Calculated properties

amorphous SiO2 with a surface OH density of 4.1 nm⁻², band of the symmetric C-H stretch of CH2 bonded to two C (one mode per cell) at the reacting site before the step O-H* + O-Ru(EtCp)* → (O)2Ru* + EtCpH (earlier: Ru(EtCp)(dmpd) binds at O-H and loses dmpd as Hdmpd; dmpd = 2,4-dimethylpentadienyl), simulation cell of 1.5 nm² | rev-vdW-DF2 (remark: such values missed their lab check in r2SCAN+rVV10; one small patch, and a learned potential made the glass) | harmonic wavenumber: 2900 cm-1